Simulation summary

Within a mean-field microkinetic model on r2SCAN+rVV10//rev-vdW-DF2 (worse than guessing on published processes), Ru thermal ALD on Ru(0001) with RuOF₄ as the precursor and HCOOH as the co-reactant (doses: 10 Pa for 2 s then 100 Pa for 10 s, with 5 s purges) (remark: this model missed its lab check; no growth of Ru, with solid RuO2 favoured; that may be false, as this functional puts deposition too far uphill) is found to have a net number of Ru atoms deposited per unit area per cycle at 100 °C of 0.00 atoms/nm², a net number of Ru atoms deposited per unit area per cycle at 300 °C of 0.00 atoms/nm² and a net number of Ru atoms deposited per unit area per cycle at 400 °C of 0.00 atoms/nm².